* Ru(C2H5)Cp(CO)2 adsorbed on Ru(0001) precovered with 10.1 H per nm², A = 1.59 nm²: r²SCAN+rVV10//rev-vdW-DF2 (remark: the same calculation in rev-vdW-DF2 missed its lab check on clean surfaces; the search may have missed a lower arrangement of the layer) energy of adsorption (negative = exothermic) -2.92 eV, adsorption energy difference from the bare surface (positive if weaker) 0.40 eV
* H2S/W(110), clean surface, molecular adsorption, coverage 0.88 nm⁻²: r²SCAN+rVV10 (remark: at best metastable, as a reacted form is lower in r2SCAN+rVV10) surface preparation energy (distortion to the adsorption geometry) 0.10 eV, deformation energy of the adsorbate 0.02 eV, ΔE_int of the deformed adsorbate and slab -1.53 eV, adsorption energy contribution from nonlocal vdW correlation -0.25 eV, ΔZPE of adsorption 0.10 eV, highest harmonic wavenumber of the adsorbate 2431 1/cm
* InGaZnO4 (P2/m), W on In's site next to Zn on Ga's site, Ga and Zn ordered in rows, charge +2, on the In site with 6 O at 2.15 to 2.21 Å, atom: W with 6 O at 1.84 to 2.07 Å, part of the defect: PBEsol ΔSCF on r²SCAN geometries (remark: such values missed their lab check, which had only other elements; less sure, as charge may have moved towards the hole) W 4f core-level binding energy shift relative to substitutional W on the Ga site in charge state +3 -0.74 eV
* (CH3)3CNH* on Mo(110): RPBE//rev-vdW-DF2 (remark: the same calculation in rev-vdW-DF2 missed its lab check) energy of formation from CH4(g), NH3(g) and H2(g) 2.97 eV
* w-GaN:Lu with Lu at 16.7% of cation sites, biaxially strained (0%) (0001) film, single Ga40Lu8N48 SQS, coherent polarization reversal through the layered hexagonal phase: DFT (r2SCAN) (remark: the same calculation in r2SCAN+rVV10 missed its lab check; real films switch at far lower fields) intrinsic coercive field from max. dE/dP along the path, forward switching 36.6 MV/cm, intrinsic coercive field from max. dE/dP along the path, backward switching 36.8 MV/cm
* gas-phase dissociation ZrCl2(NEt2)⁺ (rearranged) → ZrCl2⁺ + NEt2: ωB97M-V//ωB97X-D3(BJ) (remark: not checked against measurements) D(0 K) 4.79 eV
* gas-phase reaction Mo(iPr-amd)3 + H2 → MoH(iPr-amd)2 + HiPr-amd, iPr-amd: N,N'-diisopropylacetamidinato: transition-state theory on r²SCAN-D4//PBE0-D3(BJ) (remark: not checked against measurements; the saddle lies below the separated products; oxidative addition wasn't searched) base-10 logarithm of the per-molecule reaction rate in s⁻¹ at 200 °C and p(co-reactant) = 100 Pa -7.6, base-10 logarithm of the per-molecule reaction rate in s⁻¹ at 300 °C and p(co-reactant) = 100 Pa -5.6, base-10 logarithm of the per-molecule reaction rate in s⁻¹ at 400 °C and p(co-reactant) = 100 Pa -4.2
* a-InZnO (In:Zn = 2:1), In atom (bonded to 6 O; 3.40 Å from the defect) at an O vacancy (charge +2; the missing O was bonded to 3 In; nearest metals In at 2.1 Å, In at 2.6 Å, In at 3.4 Å, In at 3.5 Å and In at 3.5 Å): DFT (r2SCAN) (remark: not checked against measurements; a learned potential made the glass; without the cell's charged background, about 0.2 eV higher per unit of positive charge; with the core hole its sign may differ) ΔE_B(In 1s, initial state) with respect to the pristine-film In average 0.00 eV, initial-state In 1s core-level shift (CLS) from the same atom's binding energy in the pristine structure 0.31 eV
* a free-standing (101) film of 5 cation layers cut from tetragonal (P42/nmc) HfO2, indexed on a 3.6 × 3.6 × 5.2 Å cell, with 3 H2O taken up on each face per 45 Å² cell: r²SCAN+rVV10 (remark: not checked against measurements; it may have no barrier to the lower form; only metastable) (d_1,2 − d_bulk)/d_bulk for cation planes numbered from the surface (mean over both sides of the slab) 3.1 %, (d_2,3 − d_bulk)/d_bulk for cation planes numbered from the surface (mean over both sides of the slab) 1.2 %
* RbAu5 (No. 191), relaxed using the r2SCAN functional: DFT-PBEsol average carrier speed at the Fermi level 9.60 ×10⁵ m/s
* amorphous Si3N4 with 4.3 NH2 and 4.3 NH per nm², carrying the product of Ru(tmm)(CO)3 → Ru(tmm)(CO)2* + CO, H2 adsorbed, at a gas pressure of 10 Pa, in a 1.16 nm² simulation cell: transition-state theory on rev-vdW-DF2//r²SCAN+rVV10 (remark: not checked against measurements; one patch of a glass that a learned potential made; the slab has a lower form) common logarithm of the fraction of sites occupied by the intact molecule at equilibrium at 250 °C, disregarding reactions -7.9
* AlMe2Cl adsorbed on the bare InP(110) surface, molecular adsorption, coverage 0.68 nm⁻²: RPBE-D3//r²SCAN+rVV10 (remark: the same calculation in r2SCAN+rVV10 missed its lab check; counts from the monomer, though the vapour can be largely dimers) adsorption energy, defined as E(adsorbate/surface) − E(surface) − E(free adsorbate) -1.52 eV